DFT-PBEsol predicts that In substituting for Sn in SnPbGe2 (Pmm2) (25% In) has a length of lattice vector a of 4.099 Å, a b-axis length of 4.451 Å, a lattice parameter c of 6.515 Å, an average distance from the impurity site to the 4 nearest atoms of 2.763 Å and a ΔV_atom/V_atom of -1.124 %.
DFT (LDA) predicts that Sn on the In site (Sn_In) (site 3 of 4) in AlAs6GaIn4 (P3m1) (1 in 12) has a length of lattice vector a of 4.188 Å, a lattice parameter c of 20.37 Å, an average distance from the impurity site to the 4 nearest atoms of 2.614 Å and a ΔV_atom/V_atom of 0.807 %.
DFT-PBE predicts that CoNi6Pt (P4/mmm) has a length of lattice vector a of 3.602 Å, a lattice parameter c of 7.140 Å, a density of 10.86 g/cc, a mean nearest-neighbour (NN) spacing of 2.494 Å and an average distance between Ni and its 12 nearest neighbours of 2.540 Å.
rVV10 gives Bi on the Se site (Bi_Se) in cubic palladium diselenide (6.25% Bi) a length of lattice vector a of 6.371 Å, an average distance from the impurity site to the 4 nearest atoms of 2.763 Å and a ΔV_atom/V_atom of 1.653 %.
rev-vdW-DF2 gives GST-124 (R3m) a length of lattice vector a of 4.281 Å, a lattice parameter c of 41.26 Å, a density of 6.286 g/cc, a mean nearest-neighbour (NN) spacing of 2.992 Å and an average interlayer spacing of 13.75 Å. In experiments on GeSb2Te4 (stable, layered, R-3m), the density is 6.467 g/cm³ (calculated from lattice parameters).
DFT-PBE gives Te on the As site (Te_As) (site 3 of 3) in ordered AlP0.4As0.6 (Cm) (1 in 9) a length of lattice vector a of 6.949 Å, a b-axis length of 3.991 Å, a lattice parameter c of 16.51 Å, an average distance from the impurity site to the 4 nearest atoms of 2.699 Å and a ΔV_atom/V_atom of 1.271 %.
DFT-PBEsol gives C6Si5Sn (P3m1) a length of lattice vector a of 3.160 Å and a lattice parameter c of 15.58 Å.
DFT-PBE gives ordered Sn0.5Si0.5O2 (Pmn21) a length of lattice vector a of 2.986 Å, a b-axis length of 9.185 Å, a lattice parameter c of 4.474 Å, a density of 5.706 g/cc, a mean nearest-neighbour (NN) spacing of 1.874 Å and a shortest interatomic distance d_min of 1.785 Å.
DFT-r2SCAN predicts that stannite-type Cu2GeTe4Zn has a length of lattice vector a of 6.034 Å and a lattice parameter c of 11.96 Å. In experiments on it, a = 5.977, c = 11.883 Å (stannite, 300 K).
DFT-PBEsol gives ordered In0.5Ga0.5P (P3m1) a length of lattice vector a of 7.985 Å, a lattice parameter c of 6.554 Å, a density of 4.523 g/cc, a mean nearest-neighbour (NN) spacing of 2.409 Å and an average distance between Ga and its 4 nearest neighbours of 2.388 Å.
DFT-r2SCAN predicts that Al on the Ge site (Al_Ge) in tungsten digermanide (I4/mmm) (1 in 18) has a length of lattice vector a of 3.320 Å, a lattice parameter c of 8.188 Å, an average distance from the impurity site to the 10 nearest atoms of 2.718 Å and a ΔV_atom/V_atom of -0.181 %.
DFT-PBEsol gives S on the Se site (S_Se) in zirconium silicon selenide (P4/nmm) (1 in 8) a length of lattice vector a of 3.581 Å, a lattice parameter c of 8.321 Å, an average distance from the impurity site to the 4 nearest atoms of 2.661 Å and a ΔV_atom/V_atom of -0.915 %.